DFT results

Crystal; Symmetry; Case; Method; Remark; Result
As2Cu2PbSr; P-3m1; -; r²SCAN; -; electronic DOS in a window of about ±0.2 eV centered on the Fermi energy 0.181 states/eV per atom
Pd2PtZn6; C2/m; -; r²SCAN; -; cell volume per atom 14.0 Å^3/atom
Ag2Cu3; I4/mmm; -; r²SCAN; -; calculated bandgap 0.00 eV
Co4Fe3Ni5; P4/mmm; -; EAM (force field); -; "elastic tensor component C44 108.1 GPa; Poisson's ratio νH in the Hill approximation 0.330; aggregate compressional wave velocity VP 5.296 km/s; transverse acoustic velocity vT in polycrystalline form 2.667 km/s; θD from elastic constants 398.4 K"
C5CrMo3W; Amm2; -; vdW-DF-cx; -; electronic DOS in a window of about ±0.2 eV centered on the Fermi energy 0.234 states/eV per atom
GeO2Sc2; I4/mmm; -; MACE-MPA-0 (machine-learned potential); -; "G_VRH 27.40 GPa; isotropic Young's modulus in the Voigt–Reuss–Hill (VRH) scheme 71.06 GPa; elastic tensor component C11 132.3 GPa; elastic tensor component C12 68.53 GPa; elastic tensor component C13 16.17 GPa; elastic tensor component C33 87.70 GPa"
Br3KYb; Pm-3m; -; GGA-PBEsol; without LO-TO splitting; highest phonon wavenumber at q = 0 (without LO–TO splitting) 174 cm^-1
Ge2MoV2; P4/mbm; -; rMS-RPBEl; -; E_form -0.23 eV/atom
CrRh2Te4; C2/m; (100) plane strained biaxially by -1%; GGA-PBEsol; -; cell volume per atom 21.5 Å^3/atom
Cl8KLi2Pb2; P-1; -; GGA-PBEsol; -; electronic DOS in a window of about ±0.4 eV centered on the Fermi energy 0.223 states/eV per atom
Cd2SeSn2Te3; I4/mmm; lattice fixed to that of Sn2Ge2SeTe3; GGA-PBEsol; -; calculated bandgap 0.00 eV
HfSe8Sn2Zr; P-1; -; HSE06+D3(BJ); doubtful; calculated min. direct gap 0.233 eV
F6GaK2Li; Fm-3m; external pressure of 2.5 GPa; GGA-PBEsol; -; cell volume per atom 12.1 Å^3/atom
Cl2HgSSb2Se; Cm; (100) plane strained biaxially by -2%; GW (G0W0 from HSE06); -; calculated bandgap 2.14 eV
AlKSSe; P-1; P-1 ordering, 43% unlike pairs; LDA; doubtful: it includes the strain energy of another functional's geometry; relative energy E_rel (reference: C2 ordering) -1.354 meV per atom
Al4Pd2Sc3; P-6; lattice fixed to that of Sc3Pd2In4; HISS+SOC; -; calculated bandgap 0.00 eV
Re3S5Se; P3m1; -; r2SCAN+rVV10; -; electronic DOS in a window of about ±0.2 eV centered on the Fermi energy 0.879 states/eV per atom
Ta4Pd3Au; Pm; +1% biaxial strain in the (100) plane; GGA-PBEsol; -; calculated bandgap 0.00 eV
BaSiTe3; C2/m; -; GGA-PBEsol; without LO-TO splitting; highest phonon wavenumber at q = 0 (without LO–TO splitting) 380 cm^-1
PtTi; P213; -; PET-OMAD-S (machine-learned potential); -; E_form -0.84 eV/atom
FePdNi; Cmcm; -; r²SCAN; -; "electronic DOS in a window of about ±0.2 eV centered on the Fermi energy 0.619 states/eV per atom; spin polarization near the Fermi level -54.05 %; maximum local spin moment 3.086 μB"
MnCoPd2Ni8; P-1; +0.8% biaxial strain in the (001) plane; PET-OMat-S (machine-learned potential); -; "ΔE vs. the undeformed cell 1.493 meV per atom; average in-plane stress (tensile positive) 2.508 GPa"
Pb2CrWO6; Fm-3m; +1.6% uniaxial strain along [110]; HSE; -; calculated bandgap 0.00 eV
S3Zr; P21/m; shear strain of +2.25% between the [001] and [010] directions; r²SCAN; -; electron band mass 0.74 m0
C6H17SbN2O5; P-1; -; PBEsol+D3(BJ); -; calculated min. direct gap 2.615 eV
AgMnPd2; P4/mmm; external pressure of 16 GPa; HSE; -; "electronic DOS in a window of about ±0.2 eV centered on the Fermi energy 0.196 states/eV per atom; spin polarization near the Fermi level -3.64 %; maximum local spin moment 4.443 μB"
AlCu2GaS2Se2; C2; -; r²SCAN; -; E_form -0.75 eV/atom
Cd2GaLiS4; I-4; (001) plane strained biaxially by +4.5%; GGA-PBEsol; -; "direction-averaged hole mass mh (harmonic mean) 0.449 m0; ΔE vs. the undeformed cell 14.46 meV per atom; average in-plane stress (tensile positive) 2.273 GPa"
AgPo2Y; Imma; -; LDA; -; electronic DOS in a window of about ±0.4 eV centered on the Fermi energy 0.255 states/eV per atom
As2S3Sb4Te; Cm; uniaxial [010] strain of -1.6%; HSE06+D3; -; calculated bandgap 0.57 eV
Al6Ga2Mn; P-62m; -; HSE; -; calculated bandgap 0.00 eV
ZrSnS2Se2; C2/m; -; r²SCAN; doubtful: it includes the strain energy of another functional's geometry; E_form -1.00 eV/atom